Simulation summary

1. slab model of the orthorhombic Pca21 Hf₀.₅Zr₀.₅O₂ (111) surface (free-standing, 6 cation layers), polar axis c, Hf and Zr in alternate planes, with 1 × (OH⁻ added on the positive face and H⁺ added on the negative face), doped with 1 Sr for Hf and 1 O vacancy per 45 Å² cell, dopants in the outermost cation layer at the polarization's negative face: LDA on r2SCAN+rVV10 geometries (remark: the same calculation in r2SCAN+rVV10 missed its lab check; includes a lasting rearrangement of the host; the doped film is only metastable with the dopants in the middle; includes a rearrangement of a face with the dopants in the middle) segregation energy from the film's middle (negative if favorable) -2.259 eV per Sr
2. vacuum-separated ZrO₂ (-111) slab containing 6 cation layers and constructed from the monoclinic structure (space group P21/c), bare, doped with 1 Sr for Zr and 1 O vacancy per 44 Å² cell, dopants in the second cation layer: PBEsol on r2SCAN+rVV10 geometries (remark: the same calculation in r2SCAN+rVV10 missed its lab check; includes a move of the O vacancy to the surface) segregation energy from the film's middle (negative if favorable) -0.776 eV per Sr